formula, symmetry, functional, remark, alloy formation enthalpy from the R-3m parent compounds ScInTe2 and ScTlTe2 [meV per atom]
monoclinic Sc3TlIn2Te6, C2/m, WC, doubtful: it includes the strain energy of another functional's geometry, 0.831